## amorphous Si2N2O with surface coverages of 1.7 nm⁻² for NH2, 3.4 nm⁻² for OH and 3.4 nm⁻² for NH, butanethiol adsorbed, surface cell area 1.18 nm²
transition-state theory on HSE06-D3(BJ)//r²SCAN+rVV10 results
remark: not checked against measurements; one patch of a glass that a learned potential made; the slab has a lower form
Arrhenius activation energy of molecular desorption (250 °C): 0.70 eV
log10 of the rate constant of molecular desorption in s⁻¹ (150 °C): 8.7
log10 of the rate constant of molecular desorption in s⁻¹ (250 °C): 10.3
log10 of the rate constant of molecular desorption in s⁻¹ (350 °C): 11.4
log10 of the rate constant of molecular desorption in s⁻¹ (450 °C): 12.1

## interstitial H in amorphous Ga-Zn-O with an Ga/Zn atomic ratio of 1/2, independent structural model 5 with 156 atoms
DD-PBE0 + transition-state theory with r²SCAN prefactors results
remark: a learned potential made the glass; the activation energy is too high, to judge by measurements
log10 of the defect's diffusivity in cm²/s (at 100 °C, Fermi level at the conduction band minimum, with trapping at charge -1): -32.4
log10 of the defect's diffusivity in cm²/s (at 200 °C, Fermi level at the conduction band minimum, with trapping at charge -1): -25.9
log10 of the defect's diffusivity in cm²/s (at 300 °C, Fermi level at the conduction band minimum, with trapping at charge -1): -21.7
log10 of the defect's diffusivity in cm²/s (at 400 °C, Fermi level at the conduction band minimum, with trapping at charge -1): -18.7

## InGaZnO4 in the amorphous phase, In atom (bonded to 5 O at 2.07 to 2.25 Å), quenched sample no. 8, free of defects
HSE06 on r²SCAN geometries results
remark: such values missed their lab check, which had only other elements; a learned potential made the glass
quadrupole coupling C_Q of ¹¹⁵In: -226 MHz

## the gas-phase reaction BiH2(iPr) → BiH + C3H8
transition-state theory on CCSD(T)//PBE0-D3(BJ) results
remark: not checked against measurements; the products need a change of spin
log10 of the high-pressure rate constant in s⁻¹ (200 °C): -2.7
log10 of the high-pressure rate constant in s⁻¹ (300 °C): 0.2
log10 of the high-pressure rate constant in s⁻¹ (400 °C): 2.1

## gas-phase dissociative electron attachment e⁻ + AlCl(OtBu) → AlCl + OtBu⁻
CCSD(T)//ωB97X-D3(BJ) results
remark: not checked against measurements
thermochemical threshold energy at 0 K: 1.07 eV

## rock salt AlN with Ca on 16.7% of the cation sites and Si on 16.7% of the cation sites, stress-free, one quasi-random Al32Ca8Si8N48 cell
LDA results
remark: the same calculation in r2SCAN+rVV10 missed its lab check
energy relative to the wurtzite phase: 319.2 meV per formula unit

## Ge(001) surface with a 2×1 surface unit cell and Cl termination, reaction SiH3(g) + Cl* → SiH3Cl(g) (abstraction by a radical) at a surface Ge atom, 2.56 nm² supercell
r²SCAN+rVV10 results
remark: this method missed its lab check on barriers; no saddle was found; the barrier from the intact adsorbed state is unknown
activation barrier (from the start of the path): 0.00 eV
overall barrier (largest rise from any state to a later one, desorption included): 0.28 eV

## acetylacetone (enol) adsorbed on hydroxylated bixbyite In2O3(111), with 3.4 bridging OH per nm², coverage 0.56 per nm², reacted: split into C5H7O2 (on In) and H (on O), 1 O-H bond opened
r²SCAN+rVV10 results
remark: not checked against measurements; other products may be lower
reactive adsorption energy from the gas (negative if exothermic): -1.81 eV

## O-atom transfer Ru(C6H6)(g) + N2O(g) → RuO(C6H6)(g) + N2(g)
transition-state theory with Eckart tunneling on r²SCAN-D4//ωB97X-D3(BJ) (ωB97X-V for some structures) results
remark: the same calculation in ωB97M-V missed its lab check on rates; needs a change of spin, so may be far slower; overstated, as the saddle lies below the reactants; a path in another spin may be far faster
log10 of the rate constant in cm³ molecule⁻¹ s⁻¹ (100 °C, singlet path, high-pressure limit): -9.4
log10 of the rate constant in cm³ molecule⁻¹ s⁻¹ (200 °C, singlet path, high-pressure limit): -9.6
log10 of the rate constant in cm³ molecule⁻¹ s⁻¹ (300 °C, singlet path, high-pressure limit): -10.2
log10 of the rate constant in cm³ molecule⁻¹ s⁻¹ (400 °C, singlet path, high-pressure limit): -10.7

## gaseous ReO(NMe2), name: (dimethylamido)oxorhenium
ωB97M-V//ωB97X-D3(BJ) results
ground-state spin multiplicity: 3

## gas-phase dissociation SnMe(NMe2)3⁺ → Sn(NMe2)3⁺ + CH3
ωB97M-V//ωB97X-D3(BJ) results
remark: not checked against measurements
dissociation energy at 0 K: 1.99 eV

## gas-phase reaction AlMe3 + H2O → AlMe2(OH) + CH4
r²SCAN-D4//PBE0-D3(BJ) results
remark: not checked against measurements
reaction enthalpy at 298 K: -148.4 kJ/mol

## surface reaction CH2CH_ads → C2H2_ads + H_ads on TiN(100), N/Ti termination
rev-vdW-DF2 results
remark: not checked against measurements
reaction energy (each species adsorbed separately): 1.36 eV

## the gas-phase abstraction Co(tmeda)Cl2 + CH3 → Co(tmeda)Cl + CH3Cl, tmeda: tetramethylethylenediamine
transition-state theory with Eckart tunneling on PW6B95-D3(BJ)//ωB97X-D3(BJ) results
remark: not checked against measurements
log10 of the rate constant in cm³ molecule⁻¹ s⁻¹ (100 °C, high-pressure limit): -26.0
log10 of the rate constant in cm³ molecule⁻¹ s⁻¹ (200 °C, high-pressure limit): -23.5
log10 of the rate constant in cm³ molecule⁻¹ s⁻¹ (300 °C, high-pressure limit): -21.9
log10 of the rate constant in cm³ molecule⁻¹ s⁻¹ (400 °C, high-pressure limit): -20.7

## Ti-doped polar orthorhombic HfO2 (Pca2₁) with Ti on 6.25% of cation sites, (111) film, +2% biaxial strain, Hf30Ti2O64 SQS cell, homogeneous polarization switching with polar and spacer layers interchanged
r²SCAN+rVV10 results
volume per cation site (at the transition state): 34.92 Å³
calculated band gap (at the transition state): 3.8 eV

## SiH3(ads) on W(110), supercell area of 1.14 nm²
rev-vdW-DF2 results
remark: at best metastable in rev-vdW-DF2
work function (5.3 per nm²): 4.46 eV
mean Bader charge per adsorbate (5.3 per nm²): -0.44 e
work function (6.1 per nm²): 4.36 eV
mean Bader charge per adsorbate (6.1 per nm²): -0.39 e
work function (7.0 per nm²): 3.73 eV
mean Bader charge per adsorbate (7.0 per nm²): -0.40 e

## amorphous In-Ga-Zn oxide (In:Ga:Zn = 5:1:3), O atom (bonded to 3 In at 2.06 to 2.13 Å), defect-free, quenched sample 3
LAK on r²SCAN geometries results
remark: such values missed their lab check; a learned potential made the glass
quadrupole coupling C_Q of ¹⁷O: 4.50 MHz

## Ga2O3 in the amorphous phase, Ga atom (neighbours O at 1.83, 1.86 and 1.91 Å; nearest metal Ga at 3.06 Å; 1.82 Å from the defect) with the most spin in its sphere at an O vacancy (charge +1; the missing O was bonded to 3 Ga; nearest metals Ga at 1.8 Å, Ga at 2.1 Å, Ga at 3.0 Å, Ga at 3.2 Å and Ga at 3.3 Å)
LAK on r²SCAN geometries results
remark: a learned potential made the glass; this form is never the stable one in HSE06
net s spin on the atom (in its PAW sphere): 0.175 electrons
net p spin on the atom (in its PAW sphere): 0.135 electrons
net d spin on the atom (in its PAW sphere): -0.004 electrons

## anatase TiO2(001) with 4.7 terminal OH nm⁻², after Cl substitution of 1.6 OH nm⁻², 1.28 nm² supercell
r²SCAN+rVV10 results
highest occupied level of the slab's upper half (relative to vacuum): -8.41 eV
lowest unoccupied level of the slab's upper half (relative to vacuum): -5.61 eV

## polar orthorhombic (Pca21) Hf0.5Zr0.5O2 with Gd on 6.25% of the cation sites and compensating vacancies on 1.56% of the O sites, (111) film at +3% biaxial strain, one quasi-random Hf15Zr15Gd2O63 cell, uniform polarization reversal through the tetragonal structure
r²SCAN+rVV10 results
mean travel of the anions relative to the cations: 0.430 Å
effective charge of an anion over its travel: -1.93 e

## COOH adsorbed on ethylbenzene-precovered Mo(110) (1.7 PhEt/nm²), 1.75 nm² cell, PhEt: ethylbenzene
r²SCAN+rVV10//rev-vdW-DF2 results
remark: the same calculation in rev-vdW-DF2 missed its lab check on clean surfaces; the search may have missed a lower arrangement of the layer; the clean surface's cell may differ in width
change in adsorption energy from the clean surface (positive if weaker): -0.09 eV

## amorphous Al2O3 with 7.2 OH groups/nm², Sn atom (bonded to 4 Cl, and to O of the surface) of intact adsorbed SnCl4, adsorbate coverage of 0.90 per nm²
PBEsol ΔSCF on r²SCAN+rVV10 geometries results
remark: its lab check passed, but had no case like this; one small patch, and a learned potential made the glass; the surface is metastable, as it has a lower form; its calibration, in a metal, may not carry over
core-level Sn 3d5/2 binding energy (from the vacuum level of the adsorbate-free surface, calibrated to one measured line): 492.27 eV

## SnF4 (001) surface, reaction Sn* + 4 F* + PMe3(g) → Sn vacancy + SnF4(PMe3)(g) at a top Sn atom (originally bonded to 6 F), 1.65 nm² supercell
rev-vdW-DF2//r²SCAN+rVV10 results
remark: not checked against measurements
overall reaction energy per atom removed: 1.86 eV

## bare Ru(0001), reaction [CH3O3S]* + HfCl4 → Cl* + [CH3O3S]HfCl3* at a full inhibitor layer of methanesulfonic acid (bound by MeSO3H → CH3SO3* + ½ H2; 5.7 per nm²), less one molecule per cell,, 1.57 nm² cell
r²SCAN+rVV10 results
remark: not checked against measurements
reaction energy (from the separated reactants to the adsorbed products): -1.96 eV